{"compound": "orthorhombic K2TlI3", "space_group": "Immm", "method": "r2SCAN+rVV10", "effective mass of electrons [mₑ]": 0.49}
{"compound": "K3CeU3Te8", "space_group": "R-3m", "method": "r2SCAN+rVV10", "enthalpy of formation [eV/atom]": -1.3}
{"compound": "trigonal LiLaZn2Ge2", "space_group": "P-3m1", "method": "DFT (r2SCAN)", "mean atomic volume [Å³/atom]": 19}
{"compound": "Hf2Pt3Au", "space_group": "P4mm", "method": "DFT (r2SCAN)", "Hf–Pt nearest-neighbor distance [Å]": 2.76, "Pt–Pt nearest-neighbor distance [Å]": 2.78, "Pt–Au nearest-neighbor distance [Å]": 2.80}
{"compound": "monoclinic Na2CdZn2O4", "space_group": "C2/m", "method": "DFT (r2SCAN)", "effective mass of electrons [mₑ]": 0.34}
{"compound": "monoclinic KCa(NH2)3", "space_group": "P21/c", "method": "DFT (r2SCAN)", "energy separation between the two highest valence bands [eV]": 0.00}
{"compound": "hexagonal Sc2Mn3Ir", "space_group": "P63/mmc", "method": "DFT (r2SCAN)", "site-averaged Mn spin moment (incl. induced contributions) [μB]": 2.69}
{"compound": "rhombohedral Sc2Hf2Co3", "space_group": "R-3m", "method": "DFT (r2SCAN)", "electric field gradient Vzz at Sc [×10²¹ V/m²]": 3.17, "Sc-site field-gradient asymmetry parameter": 0.00, "magnitude of the Sc quadrupole coupling constant [MHz]": 16.9, "position of the highest-frequency peak in the scandium NQR spectrum [MHz]": 3.62, "electric field gradient Vzz at Hf [×10²¹ V/m²]": -15.3, "Hf-site field-gradient asymmetry parameter": 0.00}